Computed values

WS₂ (tungsten disulfide), atomically thin sheet, bilayer, 180° twist, S on top of S / PBE+D3(BJ) / lattice constant a 3.156 Å / mean distance to the nearest neighbour 2.410 Å / height between the outermost atoms 9.798 Å / spacing of the two layers' centres 6.643 Å
BiSbSe₂Te, atomically thin sheet, two monolayers in the same orientation, selenium above tellurium / PBE+D3(BJ) / lattice constant a 4.155 Å / mean distance to the nearest neighbour 2.903 Å / height between the outermost atoms 16.86 Å / spacing of the two layers' centres 9.639 Å
TiSe₂ (titanium diselenide), atomically thin sheet, bilayer, 180° twist, Se above subsurface Se / PBE+D3(BJ) / lattice constant a 3.475 Å / mean distance to the nearest neighbour 2.545 Å / height between the outermost atoms 9.223 Å / spacing of the two layers' centres 6.084 Å
TiSSe, sheet, two layers, parallel, S over Se / PBE+D3(BJ) / lattice constant a 3.423 Å / mean distance to the nearest neighbour 2.453 Å / height between the outermost atoms 9.339 Å / spacing of the two layers' centres 6.344 Å
ordered Hf₀.₅Ti₀.₅Ge (space group #38) / PBEsol / lattice constant a 7.475 Å / lattice constant b 3.803 Å / lattice constant c 4.776 Å / density 9.090 g/cm³ / mean distance to the nearest neighbour 2.637 Å / mean distance from Ge to its 12 nearest neighbours 2.919 Å
In2GaAlAs4 (space group Pmm2) / PBE / lattice constant a 4.211 Å / lattice constant b 8.422 Å / lattice constant c 5.970 Å / density 4.910 g/cm³ / mean distance to the nearest neighbour 2.545 Å / mean distance from As to its 4 nearest neighbours 2.583 Å
PbI2, sheet, two layers, parallel, I over Pb / r²SCAN+D3(BJ) / lattice constant a 4.581 Å / mean distance to the nearest neighbour 3.244 Å / height between the outermost atoms 10.91 Å / spacing of the two layers' centres 7.149 Å
Ge₂PtTi (space group #31) / PBEsol / lattice constant a 3.697 Å / lattice constant b 5.612 Å / lattice constant c 6.264 Å / density 9.920 g/cm³ / mean distance to the nearest neighbour 2.561 Å / mean distance from Ge to its 8 nearest neighbours 2.658 Å